Computed values

We ran PET-OMat-S (machine-learned potential) on ordered Nb0.5Ta0.5C (space group P4/mmm, #123) and found that its elastic stiffness coefficient c44 is 130.4 GPa. Measurements on Si (Fd-3m) find a Debye temperature of 636 K (calorimetric, near 0 K, from T^3 law). Measurements on Si (cubic, Fd-3m) find a Knoop hardness of 1150 kgf/mm² (298 K) and a longitudinal speed of sound of 9 km/s. Measurements on Si (diamond, Fd-3m) find a Poisson's ratio of 0.22 (single crystal) and a transverse speed of sound of 5845 m/s, or 5.845 km/s (298 K). We ran PET-OMAD-S (machine-learned potential) on R8 elemental silicon (space group R-3, #148) and found that its elastic stiffness coefficient c44 is 37.16 GPa, its Poisson's ratio (Hill) is 0.287, its empirically estimated Vickers hardness is 6.185 GPa, its polycrystalline longitudinal elastic wave velocity vl is 7.196 km/s, its vt (polycrystal) is 3.934 km/s and its Debye characteristic temperature from elastic data is 501.9 K. We ran PET-OMat-S (machine-learned potential) on NbMoN2 (space group P-3m1, #164) and found that its elastic stiffness coefficient c44 is 241.6 GPa, its Poisson's ratio (Hill) is 0.249, its polycrystalline longitudinal elastic wave velocity vl is 8.224 km/s, its vt (polycrystal) is 4.753 km/s and its Debye characteristic temperature from elastic data is 715.9 K. When Sn2CGe (space group P-4m2, #115) is calculated with PET-OMAD-S (machine-learned potential), the elastic stiffness coefficient c44 is 29.07 GPa, the Poisson's ratio (Hill) is 0.332, the empirically estimated Vickers hardness is 4.441 GPa, the polycrystalline longitudinal elastic wave velocity vl is 4.337 km/s, the vt (polycrystal) is 2.176 km/s and the Debye characteristic temperature from elastic data is 261.2 K.